With HSE06+D3, we obtain for a two-dimensional structure of monoclinic Ga3TeSeS (Cm) (1 layer) an average nearest-neighbor distance ⟨dNN⟩ of 2.434 Å, a z_max − z_min of the atomic positions of 4.955 Å, a unit-cell parameter a of 3.816 Å and a lattice constant b of 19.72 Å.

Calculations on the (001) surface of SnS (P212121) (13.9 Å film) with PBEsol yield an average nearest-neighbor distance ⟨dNN⟩ of 2.609 Å, a slab thickness between the outermost nuclei of 11.36 Å and a smallest interatomic separation of 2.546 Å.

Calculations on a (110) slab of tetragonal VAu8 (I4/mmm) (18.5 Å film) with r2SCAN (remark: not the ground state) yield an average nearest-neighbor distance ⟨dNN⟩ of 2.839 Å, a slab thickness between the outermost nuclei of 16.60 Å and a smallest interatomic separation of 2.800 Å.

Calculations on a (110) slab of tetragonal BaYIn2 (P4/mmm) (5.5 Å film) with r2SCAN yield an average nearest-neighbor distance ⟨dNN⟩ of 3.349 Å, a slab thickness between the outermost nuclei of 3.595 Å and a smallest interatomic separation of 3.217 Å.

Calculations on a (110) slab of monoclinic Pd8Si2S (C2/m) (3.8 Å film) with r2SCAN yield an average nearest-neighbor distance ⟨dNN⟩ of 2.319 Å, a slab thickness between the outermost nuclei of 3.146 Å and a smallest interatomic separation of 2.276 Å.

With PBEsol, we obtain for a (001) slab of lacunar spinel V4GaS8 (F-43m) (4.8 Å film) an average nearest-neighbor distance ⟨dNN⟩ of 2.266 Å, a slab thickness between the outermost nuclei of 2.791 Å and a smallest interatomic separation of 2.240 Å.

With r2SCAN, we obtain for the (001) surface of Sc3BiTe2 (Immm) (6.2 Å film) an average nearest-neighbor distance ⟨dNN⟩ of 2.893 Å, a slab thickness between the outermost nuclei of 4.368 Å and a smallest interatomic separation of 2.812 Å.

With r2SCAN, we obtain for a (11-20) slab of trigonal Al2C (P-3m1) (7.7 Å film) an average nearest-neighbor distance ⟨dNN⟩ of 2.008 Å, a slab thickness between the outermost nuclei of 6.120 Å and a smallest interatomic separation of 1.958 Å.

With r2SCAN, we obtain for a (010) slab of monoclinic Cu4ZnAl (C2/m) (3.5 Å film) an average nearest-neighbor distance ⟨dNN⟩ of 2.469 Å, a slab thickness between the outermost nuclei of 1.834 Å and a smallest interatomic separation of 2.455 Å.

With r2SCAN, we obtain for the (100) surface of W3Mo (I4/mmm) (11.1 Å film) an average nearest-neighbor distance ⟨dNN⟩ of 2.682 Å, a slab thickness between the outermost nuclei of 8.810 Å and a smallest interatomic separation of 2.659 Å.

Calculations on a (010) slab of monoclinic Ba2ThAg2Se5 (C2/m) (8.7 Å film) with HSE06 yield an average nearest-neighbor distance ⟨dNN⟩ of 2.748 Å, a slab thickness between the outermost nuclei of 8.027 Å and a smallest interatomic separation of 2.536 Å.

With PBEsol, we obtain for a (100) slab of tetragonal AmOCl (P4/nmm) (3.9 Å film) an average nearest-neighbor distance ⟨dNN⟩ of 2.404 Å, a slab thickness between the outermost nuclei of 2.998 Å and a smallest interatomic separation of 2.181 Å.

Calculations on a (11-20) slab of hexagonal Sc4InGaN2 (P-6m2) (4.8 Å film) with r2SCAN yield an average nearest-neighbor distance ⟨dNN⟩ of 2.292 Å, a slab thickness between the outermost nuclei of 3.246 Å and a smallest interatomic separation of 2.027 Å.

Calculations on a (101) slab of tetragonal BaMn2Bi2 (I4/mmm) (12.9 Å film) with PBEsol (remark: not the ground state) yield an average nearest-neighbor distance ⟨dNN⟩ of 2.779 Å, a slab thickness between the outermost nuclei of 11.32 Å and a smallest interatomic separation of 2.625 Å.

With r2SCAN, we obtain for the (010) surface of Y2FeNiGe4 (Amm2) (4.1 Å film) an average nearest-neighbor distance ⟨dNN⟩ of 2.504 Å, a slab thickness between the outermost nuclei of 3.216 Å and a smallest interatomic separation of 2.347 Å.

With r2SCAN, we obtain for the (10-10) surface of Sc3Zn4Si2 (P-62m) (16.7 Å film) an average nearest-neighbor distance ⟨dNN⟩ of 2.599 Å, a slab thickness between the outermost nuclei of 15.78 Å and a smallest interatomic separation of 2.494 Å.